Calculated properties

crystal; system; theory; remark; initial-state Zr 3d binding energy shift due to the defect, for a single atom 2.6 Å from the defect centre [eV]; initial-state O 1s binding energy shift due to the defect, for a single atom 2.6 Å from the defect centre [eV]; initial-state O 1s binding energy shift due to the defect, for a single atom 2.9 Å from the defect centre [eV]; initial-state O 1s binding energy shift due to the defect, for a single atom 3.0 Å from the defect centre [eV]; initial-state O 1s binding energy shift due to the defect, for a single atom 3.1 Å from the defect centre [eV]; defect-induced ΔEB(O 1s) (initial state, one atom 3.4 Å from the defect center, lower of 2 distinct values there) [eV]
a-ZrO2-coated a-Al2O3; "O vacancy (charge +2; 2.0 Å into the amorphous Al2O3 from the interface; nearest its centre are O at 1.8 Å, Al at 2.0 Å and Al at 2.0 Å) in a stack"; PBEsol on HSE06 geometries; "atoms' shifts narrowly missed their lab check; one small model of the interface; includes a wider rearrangement of the stack"; 0.39; 0.76; 0.13; 0.97; 0.51; -0.01